Compound  Space group  System  Functional  Remark  ⁹¹Zr dipolar hyperfine term T (A∥ = a_iso + 2T) [MHz]
HfZrO4  Pc  Si on Hf's site next to Si on Hf's site, polar orthorhombic phase, Hf and Zr in alternate (001) planes, charge +1, spin 1/2, about C1 symmetry, nucleus: Zr with 7 O at 2.04 to 2.33 Å, 2.33 Å from the atom with the most spin  DD-PBE0 on HSE06 geometries  a lower, rearranged state exists; the isotropic part lacks core polarization  0.36
m-ZrO2  -  vacancy–niobium complex (VO–NbZr), charge +2, spin 1/2, on the O site with 3 Zr at a mean 2.09 Å, about C1 symmetry, nucleus: Zr with 7 O at 2.05 to 2.28 Å, 3.4 Å from the atom with the most spin  r2SCAN on HSE06 geometries  hardly checked against measurements for such a metal; the isotropic part lacks core polarization; in a test radical the isotropic part was over 25% off the all-electron value  -0.82
zircon (ZrSiO4)  -  vacancy–nitrogen complex (VO–NO), charge +2, spin 1/2, about Cs symmetry, nucleus: Zr with 6 O at 2.05 to 2.33 Å and 1 N at 2.23 Å, 2.23 Å from the atom with the most spin  PBEsol on HSE06 geometries  the isotropic part lacks core polarization  0.88
α-quartz SiO2  -  oxygen–zirconium complex (O_i–Zr_Si), charge -1, spin 1/2, about C1 symmetry, nucleus: Zr with 5 O at 1.95 to 2.06 Å, part of the defect, 2.06 Å from the atom with the most spin  HSE06  the isotropic part lacks core polarization  0.91
cubic Y2O3  Ia-3  Zr on Y's site next to interstitial O, charge 0, spin 1/2, on the Y site with 6 O at a mean 2.28 Å, about C1 symmetry, nucleus: Zr with 7 O at 2.12 to 2.25 Å, part of the defect, 2.12 Å from the atom with the most spin  r2SCAN on HSE06 geometries  this charge is never the stable one; the isotropic part lacks core polarization; in a test radical the isotropic part was over 25% off the all-electron value  0.69
monoclinic HfO2  P2_1/c, #14  zirconium–magnesium complex (ZrHf–MgHf), charge -1, spin 1/2, about C1 symmetry, nucleus: Zr with 7 O at 1.97 to 2.32 Å, part of the defect, 4.33 Å from the atom with the most spin  DD-PBE0 on HSE06 geometries  this charge is never the stable one; the isotropic part lacks core polarization  -0.17
hexagonal La2O3  P-3m1  Zr on La's site, charge 0, spin 1/2, about Cs symmetry, nucleus: Zr with 5 O at 2.06 to 2.17 Å, part of the defect and with the most spin  r2SCAN on HSE06 geometries  hardly checked against measurements for such a metal; this charge is never the stable one; the orbital term is left out, and may be large; the isotropic part lacks core polarization; in a test radical the isotropic part was over 25% off the all-electron value  -5.82
alpha-Al2O3  R-3c, #167  hydrogen–zirconium complex (H_i–Zr_Al), charge -1, spin 1/2, about C1 symmetry, nucleus: Zr with 1 H at 1.77 Å and 6 O at 2.07 to 2.22 Å, part of the defect and with the most spin  DD-PBE0 on HSE06 geometries  hardly checked against measurements for such a metal; the orbital term is left out, and may be large; the isotropic part lacks core polarization  25.0
GaAs  -  zirconium replacing gallium (ZrGa), charge 0, spin 1/2, about D2 symmetry, nucleus: Zr with 4 As at 2.61 Å, part of the defect and with the most spin  HSE06  hardly checked against measurements for such a metal; the orbital term is left out, and may be large; the isotropic part lacks core polarization  16.6
bixbyite In2O3  Ia-3, #206  oxygen–zirconium complex (O_i–Zr_In), charge 0, spin 1/2, on the In site with 6 O at a mean 2.19 Å, about C1 symmetry, nucleus: Zr with 7 O at 2.01 to 2.23 Å, part of the defect, 2.01 Å from the atom with the most spin  HSE06  this charge is never the stable one; the isotropic part lacks core polarization  0.56
AlN  -  zirconium–titanium complex (ZrAl–TiAl), charge +1, spin 1/2, about Cs symmetry, nucleus: Zr with 5 N at 2.03 to 2.87 Å, part of the defect, 3.12 Å from the atom with the most spin  r2SCAN on HSE06 geometries  hardly checked against measurements for such a metal; the isotropic part lacks core polarization; in a test radical the isotropic part was over 25% off the all-electron value  -2.26